First-principles data

According to r²SCAN on HSE06 geometries, an Ag-on-Si substitution in beta-silicon carbide (3C structure, net charge +1, electron spin 1, approximate point group C3v) has a total silver spin population of 0.28 electrons, a total carbon spin population of 1.61 electrons and a total silicon spin population of 0.10 electrons.